## Mg$_{5}$Te$_{4}$S (space group I$\bar{4}$m2)
r²SCAN+rVV10 and r²SCAN results
wavenumber of the most intense infrared band: 253 cm-1
intensity of the strongest IR band: 932 km/mol
total integrated IR intensity: 3005 km/mol
maximum polar-mode LO frequency ω$_{LO}$: 336 cm-1